Simulation summary

BeZn2STe2 in P63mc by SOGGA (remark: without LO-TO splitting) → highest-frequency Γ mode without LO–TO splitting 585 cm⁻¹
Au6Sn2Bi3Sb in #38 by DFT-PBEsol → density of states within about 0.4 eV of the Fermi energy 0.440 states/eV per atom, Voigt–Reuss–Hill shear modulus 17.13 GPa, VRH Young's modulus 48.16 GPa, highest phonon frequency at q = 0 for the cell used in the calculation 127.8 cm⁻¹, energy relative to the composition-weighted average of Au3SnSb2 and Au3SnBi2 in their I4/mmm forms 3.555 meV per atom, Poisson's ratio (Voigt–Reuss–Hill average) 0.406
SiBiTe3 in P-31m by r2SCAN+D3(BJ) → V/N 33.7 Å3/atom
Sc4GeTeSe2 in P2/m, neutral Se vacancy (site 2 of 2), 32-atom cell by SOGGA11 → density of states within about 0.4 eV of the Fermi energy 0.476 states/eV per atom
Cd6S5Se in #115, In substitutional on Cd (site 1 of 3), 1 out of 12 by DFT-r2SCAN → calculated max. energy gap near E_F 1.135 eV, calculated energy gap between occupied and unoccupied states 0.000 eV
La8GeSe4S3 in R-3m, neutral Ge interstitial, 32-atom cell, from the pure elements by DFT-HSE06 (remark: doubtful: it includes the strain energy of another functional's geometry) → formation enthalpy 2.18 eV
Bi2SSeI2 in #6 by DFT (LDA) → electron band mass 0.25 m_e
ZnTa2O6 in P42/mnm by TASK → calculated max. energy gap near E_F 4.030 eV, calculated energy gap between occupied and unoccupied states 4.030 eV; vs experiment: ZnTa2O6 (Pbcn): band gap = 4.36 eV
stannite-type Cu2CdSnTe4, Ca substitutional on Cd, 1 out of 4 by DFT-HSE06 → mean distance between the dopant and its 4 nearest neighbours 3.017 Å, volume change per atom 1.609 %
Ti2ZnSn in #139, Zr substitutional on Ti, 1 out of 18 by DFT-r2SCAN → a 4.068 Å, unit-cell edge length c 8.315 Å, mean distance between the dopant and its 12 nearest neighbours 2.941 Å, volume change per atom 1.105 %
Ca4Al5NiO13 in #1, dopants on mutually distant sites by DFT-HSE06 → calculated max. energy gap near E_F 3.840 eV, calculated energy gap between occupied and unoccupied states 3.840 eV, net spin magnetic moment per cell 6 μ_B, largest on-site spin moment 2.088 μ_B
In2Al4P5Sb in #156, neutral vacant Al site (site 4 of 4), pure-element reservoirs, 36-atom supercell by DFT-r2SCAN → formation enthalpy 4.70 eV
wolframite-type gallium tantalate, Li substitutional on Ga, 1 out of 4 by DFT-r2SCAN → a 4.577 Å, lattice constant b 5.666 Å, unit-cell edge length c 4.998 Å, mean distance between the dopant and its 6 nearest neighbours 2.099 Å, volume change per atom 1.897 %
Ta5RhPt4 in #123, (101) facet, 11.1 Å thick film by AM05 → density of states within about 0.2 eV of the Fermi energy 0.854 states/eV per atom
Al6C3N2 in R-3m, Sn substituting for Al (next to 1 C and 3 N), 1 in 24 by DFT-PBEsol (remark: doubtful) → net spin magnetic moment per cell 0.152 μ_B, largest on-site spin moment 0.002 μ_B
WMo11 in #71, neutral W on the Mo site (site 2 of 5), molybdenum-rich, 24 atoms/cell by DFT-PBEsol → formation enthalpy 0.06 eV
In2Ge2O7 in Fd-3m, Sc substituting for In, 1 in 8 by r2SCAN+D3(BJ) → energy of substitution -5.02 eV
TiW7 in P4/mmm, Hf substituting for Ti, 1 in 4 by GAM (remark: doubtful: it includes the strain energy of another functional's geometry) → energy of substitution 0.62 eV
SrPdTe in P63/mmc, I substituting for Te, 1 in 18 by DFT-PBEsol → calculated energy gap between occupied and unoccupied states 0.000 eV
KOsOCl4 in #12, 2D form, 1-layer slab by r2SCAN+D3(BJ) (remark: doubtful) → density of states within about 0.2 eV of the Fermi energy 0.600 states/eV per atom, near-E_F spin polarization -60.94 %, largest on-site spin moment 0.219 μ_B
Ba2GaAl in #160, Cd substitutional on Ga, 1 out of 7 by DFT-r2SCAN → a 4.536 Å, unit-cell edge length c 27.81 Å, mean distance between the dopant and its 3 nearest neighbours 2.715 Å, volume change per atom 1.567 %
In6Al7 in R-3m, (10-11) surface, 9.5 Å film by mBEEF → WF 4.18 eV
Pd7In3 in #12 by DFT-PBEsol (remark: without LO-TO splitting) → highest-frequency Γ mode without LO–TO splitting 208 cm⁻¹
Hf2TiCrN4 in #119 by r2SCAN+rVV10 → net magnetization 0.36 μB/atom